Calculations on a (0001)-oriented InBi4Te7 surface (space group No. 164) with RPBE yield a CO adsorption energy (RPBE) of -0.01 eV.
With r²SCAN+rVV10, we obtain for a (103)-oriented Be4Sb2Te3 surface (space group No. 141) a surface energy γ of 0.71 J m-2.
Calculations on the (0001) surface of LiGaO2 (space group P-3m1) with r²SCAN+rVV10 yield a surface energy γ of 0.17 J m-2.
With r²SCAN, we obtain for Ta2ScS4 (space group No. 11) a ΔHf of -1.47 eV atom⁻¹.
Calculations on NbNaTe2 (space group No. 194) with r²SCAN yield a mass density of 6.04 g cm⁻³, an energy relative to competing phases of 12 meV per atom and an E_coh per atom of 3.78 eV atom⁻¹.
With revTPSS, we obtain for W2NiRu (space group Pmmn) a ΔHf of 0.01 eV atom⁻¹.
With GGA-PBEsol, we obtain for SnFe2AgSe6 (space group No. 2) a ΔHf of -0.30 eV atom⁻¹.
With r²SCAN, we obtain for Rh4Mg4ScLu (space group No. 123) an incompressibility of 90 GPa.
With r²SCAN, we obtain for cubic perovskite NbSrO3 (space group No. 221) a magnetization M of 0.00 μB/atom.
With G0W0@r²SCAN, we obtain for BeSiAs2 (space group No. 26) (start: r²SCAN) a min. Eg^dir (G0W0, r2SCAN start) of 1.85 eV and an energy difference between the lowest direct and fundamental quasiparticle gaps (G₀W₀, r²SCAN starting point) of 0.27 eV.
With r²SCAN, we obtain for NiCoCaSi2 (space group No. 119) an average formation energy E_f for a vacancy set of 2.09 eV.
With r²SCAN+rVV10, we obtain for AgLu2LiO4 (space group No. 10) a V/N of 13.8 Å³ per atom.
With r²SCAN, we obtain for SiO2 (space group Ia-3d) an incompressibility of 80 GPa. In the lab, SiO2 (phase not stated) shows a bulk modulus of 38 GPa (silica).
With r²SCAN, we obtain for a (001)-oriented IrSr2O3 surface (space group No. 71) a surface energy γ of 0.76 J m-2.
Calculations on Pt2ZrLi (space group No. 225) with r²SCAN yield a theoretical E_gap of 0.00 eV.
Calculations on Sc6BaTe8 (space group No. 10) with GGA-PBEsol yield a mass density of 5.38 g cm⁻³, an energy relative to competing phases of 43 meV per atom and an electronic density of states at the Fermi level N(EF) of 0.46 per eV per atom.